HISS+SOC gives GaZn2HgBa (space group Imm2) (at a pressure of 2 GPa) a mean density of states in a window of roughly ±0.2 eV centred on E_F of 0.416 states/eV per atom.
DFT (r2SCAN) gives V2Ta2CN (space group Pm) a mean density of states in a window of roughly ±0.2 eV centred on E_F of 0.512 states/eV per atom, a ħω_p (directional average) of 4.537 eV and a direction-averaged resistivity scaling figure of merit (ρ_0λ) of 10.84 10⁻¹⁶ Ω m².
DFT (r2SCAN) predicts that Ag3TiAl4 (space group P4/mmm) (on the lattice of Ag3CoAl4) has a mean density of states in a window of roughly ±0.2 eV centred on E_F of 0.257 states/eV per atom.
HISS+SOC gives AuPd2RhMg4 (space group R-3m) (-1% [0001] uniaxial strain) a mean density of states in a window of roughly ±0.2 eV centred on E_F of 0.350 states/eV per atom, a strain energy of 0.898 meV/atom and a uniaxial stress σ (positive in tension) of -1.716 GPa.
DFT (PBEsol) gives SnSc2S (space group R-3m) a mean density of states in a window of roughly ±0.2 eV centred on E_F of 0.593 states/eV per atom and an avg. Fermi velocity v_F of 3.704 10⁵ m/s.
DFT (PBEsol) predicts that L11 CuPt (space group R-3m) (at a pressure of 6 GPa) has a mean density of states in a window of roughly ±0.2 eV centred on E_F of 0.418 states/eV per atom and an avg. Fermi velocity v_F of 7.489 10⁵ m/s.
HISS predicts that BaIrNiCu (space group R3m) has a mean density of states in a window of roughly ±0.2 eV centred on E_F of 0.241 states/eV per atom, an avg. Fermi velocity v_F of 6.390 10⁵ m/s, a shear modulus (VRH average) of 31.43 GPa, a Hill-averaged Young's modulus of 84.27 GPa, an elastic tensor component C11 of 220.7 GPa and an elastic tensor component C12 of 84.31 GPa.
rev-vdW-DF2 gives PtCaP (space group P6_3/mmc) a mean density of states in a window of roughly ±0.2 eV centred on E_F of 0.527 states/eV per atom.